Calculations on CoCp2 adsorbed on Si(100)-(2×1), with one H on each dimer atom (associative (non-dissociative) adsorption at 0.85 nm⁻²) with RPBE-D3//r2SCAN+rVV10 (remark: not checked against measurements; the gap nearly closes, so it's sensitive to the cell and method) yield an adsorption energy (negative if bound) of -0.51 eV.
Calculations on α-cristobalite SiO2(101) (4.9 single silanols per nm²) with adsorbed GeF4 (associative (non-dissociative) adsorption at 0.61 nm⁻²) with r2SCAN+rVV10 (remark: this method missed its lab check; at best metastable, as a reacted form is lower in r2SCAN+rVV10) yield an adsorption energy (negative if bound) of -0.64 eV.
With RPA@PBEsol//r2SCAN+rVV10, we obtain for HBr on the hydroxylated (-111) facet of monoclinic-phase HfO2 bearing both terminal (2.3 nm⁻²) and bridging (2.3 nm⁻²) OH (associative (non-dissociative) adsorption at 0.76 nm⁻²) (remark: not checked against measurements; at best metastable, as a reacted form is lower in r2SCAN+rVV10) an adsorption energy (negative if bound) of -0.42 eV.
With rev-vdW-DF2, we obtain for MgCp2 adsorbed on bare Mo(110) (coverage 0.89 per nm², intact) (remark: the same calculation in r2SCAN+rVV10 missed its lab check; partly dissociated, with a bond stretched by over 18%) an adsorption energy (negative if bound) of -2.62 eV.